We ran r2SCAN+rVV10 on Cr2SeS3 [P3m1] and found that its hole mass (in the ab plane) is 4.1 m_e. When ZnTa2O6 [C2/m] is calculated with DFT-r2SCAN, the hole mass (at 2° from c) is 1.1 m_e, the hole mass (along b) is 3.0 m_e and the hole mass (at 2° from the normal to the bc plane) is 4.7 m_e. We ran DFT-r2SCAN on SrMg2Hf2O7 [I4/mmm] and found that its hole mass (in the ab plane) is 1.2 m_e. We ran r2SCAN+rVV10 on PbAc2Br2 [R-3m] and found that its hole mass (in the ab plane) is 0.99 m_e and its hole mass (along c) is 11 m_e. When MnSn4Se5 [I4] is calculated with r2SCAN+rVV10, the hole mass (in the ab plane) is 0.29 m_e and the hole mass (along c) is 0.24 m_e. When CuFe2(PO4)3 [R-3c] is calculated with r2SCAN+U, the hole mass (in the ab plane) is 2.1 m_e and the hole mass (along c) is 14 m_e. When Ba3Gd2O5Br2 [I4/mmm] is calculated with DFT-r2SCAN, the hole mass (in the ab plane) is 1.1 m_e. We ran DFT-r2SCAN on Li4TaN3 [Ibca] and found that its hole mass (along b) is 2.3 m_e, its hole mass (along a) is 3.0 m_e and its hole mass (along c) is 3.1 m_e.